Compound & Space group & System & Theory & Remark & Result \\
\hline
H-passivated Si(110) slab, one H per top Si atom, with 2.4 HCl per square nanometre adsorbed on it & - & periodic surface cell, 1.25 nm² in area & r2SCAN+rVV10 & a rebuilt layer, which a real surface needn't reach & number of broken back bonds in the cell 3 \\
the gas-phase reaction SiH2I2 → SiHI + HI & - & - & CCSD(T)//PBE0-D3(BJ) & the same calculation in ωB97M-V missed its lab check on main-group barriers; the saddle lies below the separated products & activation enthalpy at 298 K (one step) 243.6 kJ/mol \\
reactant complex of the gas-phase reaction CH3C(O)OH + Si(NH2)4 → NH3 + Si(NH2)3(OC(O)(CH3)) & - & singlet; second reactant: a molecular model of an amino group; surface modeled: silicon nitride & r2SCAN-D4//ωB97X-D3(BJ) & not checked against measurements & enthalpy at 298 K relative to the separated reactants -51.2 kJ/mol \\
beta-Si$_3$N$_4$ & - & C substituting for Si, charge state -3, total spin 1/2, approximate point group C1 & DD-PBE0 on HSE06 geometries & this charge is never the stable one & net spin on all the C atoms 0.69 electrons; net spin on all the N atoms 0.22 electrons; net spin on all the Si atoms 0.09 electrons \\
polar orthorhombic (Pca21) ZrO2 with Sr on 3.12% of the cation sites and compensating vacancies on 1.56% of the O sites & - & stress-free, one quasi-random Zr31SrO63 cell, uniform polarization reversal with the polar and spacer layers swapping roles & DFT (LDA) & not checked against measurements & switching barrier 41.0 meV per formula unit; energy of the reversed state relative to the start, with the dopants left in place 22.6 meV per formula unit; spontaneous polarization (half the charge switched along c) 51.2 μC/cm² \\
α-cristobalite SiO$_2$ (101) with a trimethylsiloxy grafting density of 2.4 nm⁻² and a surface OH density of 2.4 nm⁻² & - & O atom (in a molecule with no bond to the surface; bonded to C; accepting an H bond from O) of intact adsorbed HCOOH, surface coverage 0.61 nm⁻² & r2SCAN ΔSCF on r2SCAN+rVV10 geometries & its lab check passed, but had no case like this; one of several forms of this termination; at best metastable, as a reacted form is lower & core-level O 1s binding energy (from the vacuum level of the adsorbate-free surface, calibrated to one measured line) 537.51 eV; core-level O 1s binding-energy shift (relative to the substrate's own line) 0.24 eV; initial-state part of the O 1s shift (relative to the substrate's own line) 0.10 eV; final-state (screening) part of the O 1s shift (relative to the substrate's own line) 0.14 eV \\
Ru & P6$_3$/mmc, No. 194 & equitriaxial tensile stress state & DFT (r2SCAN) & past the first instability in r2SCAN & lowest phonon frequency (over a small supercell's wavevectors without the translations, negative if imaginary, at 10% mean linear strain) -2.13 THz \\
reaction SiC* → C* + Si* on Si-terminated PtSi(011) (axes b < a < c) & - & - & optB88-vdW//rev-vdW-DF2 & the same calculation in rev-vdW-DF2 missed its lab check & activation barrier from the adsorbed reactant 1.27 eV \\
amorphous 1:2:1 indium-gallium-zinc oxide & - & O vacancy (charge +1; the missing O was bonded to 1 In and 2 Ga; nearest metals Ga at 1.7 Å, In at 1.8 Å, Ga at 2.8 Å, Zn at 3.3 Å and Ga at 3.4 Å) & HSE06 on r2SCAN geometries & not checked against measurements; a learned potential made the glass; this form is never the stable one in HSE06 & standard deviation of the whole ESR pattern from In, Ga and H hyperfine splittings 253.9 mT; standard deviation of the whole ESR pattern from In, Ga and H hyperfine splittings (without the nucleus that adds most) 45.9 mT; participation ratio of the spin (as a share of a cell of about 170 atoms) 0.043 \\
hydroxylated monoclinic ZrO2(-111), with 4.5 bridging OH per nm², carrying the product of O-H* + Ru(EtCp)2 → O-Ru(EtCp)* + EtCpH & - & reaction Ru(EtCp)* + H2 → RuH(EtCp)* + H* (with that H on an atom that held the fragment), 1.33 nm² cell, gas at 10 Pa & transition-state theory on rev-vdW-DF2//r2SCAN+rVV10 & not checked against measurements; the precursor's own reaction is doubtful & log10 of the rate constant of the reaction from the adsorbed state in s⁻¹ (250 °C) 8.1 \\
an O vacancy near the interface of amorphous Al2O3 on amorphous SiO2 & - & 2.1 Å into the amorphous Al2O3 from interface 1, at a site bonded to 3 Al & HISS & one site in one model; an unsure charge correction; a lower structure may be missing; the same calculation in HSE06 missed its lab check & transition level above valence band of amorphous Al2O3 (+2/0) 4.67 eV \\
second intermediate in the aqueous cleavage of the In-O bond of In(OH)2(H2O)-OZn(OH)(H2O)2 (a cluster model of an oxide of In, Ga, Zn or Sn, such as IGZO or ITO) by H2O2 (keeping its O-O bond) & - & 3 further explicit waters, etchant at 1 mol/L, a path on which the metal first binds the new group; at this point: with the bond whole and a new group other than water on the metal & ωB97M-V/SMD//B3LYP-D4 & - & In-O Wiberg bond order (bond to the leaving group) 0.39; intrinsic atomic orbital charge on the central In 1.56 e; intrinsic atomic orbital charge on the leaving O -0.98 e \\
bare Cu(111) surface & - & ordered monolayer of the carboxylic acid C12H25NO2 (R-COOH → RCOO* + ½ H2, R = 11-aminoundecyl), packing density 4.55 molecules/nm², 1 per supercell & optB88-vdW on rev-vdW-DF2 geometries & not checked against measurements & reaction energy per molecule (from the uncoated surface and the gas, negative if favourable) -2.11 eV \\
clean Co(0001) surface & - & surface Co atom (bonded to H and 9 Co; level with the adsorbate-free surface's top heavy atom; one of 2 alike) beside reacted RuCp2 (split into C10H9Ru (on Co) and H (on Co)), surface coverage 1.19 nm⁻² & r2SCAN ΔSCF on r2SCAN+rVV10 geometries & its lab check passed, but had no case like this; other products may be lower; about the mean of a spin-split line & core-level Co 2p3/2 binding-energy shift (relative to the substrate's own line) -0.05 eV; initial-state part of the Co 2p3/2 shift (relative to the substrate's own line) -0.09 eV; final-state (screening) part of the Co 2p3/2 shift (relative to the substrate's own line) 0.04 eV \\
ZnGaInO$_4$ & P2/m, No. 10 & Mn substituting for Ga, Ga and Zn ordered in rows, charge +2, spin 1, about Cs symmetry, nucleus: Zn with 4 O at 1.95 to 2.12 Å, 3.38 Å from the atom with the most spin, mean of 2 alike & PBEsol on HSE06 geometries & - & quadrupole coupling eQVzz/h of ⁶⁷Zn 27.7 MHz; net spin on the atom (in its Voronoi cell) -0.003 electrons \\
hydroxylated α-Al2O3(0001), with 15.3 bridging OH per nm² & - & Zn atom (in C2H5Zn; bonded to C, and to 3 O of the surface) of the adsorbed product of the step O-H* + ZnEt2 → O-ZnEt* + C2H6, coverage 0.73 per nm² & HSE06 ΔSCF on r2SCAN+rVV10 geometries & its lab check passed, but had no case like this; its calibration, in a metal, may not carry over; the product may have lower forms & core-level Zn 2p3/2 binding energy (from the vacuum level of the adsorbate-free surface, calibrated to one measured line) 1025.65 eV \\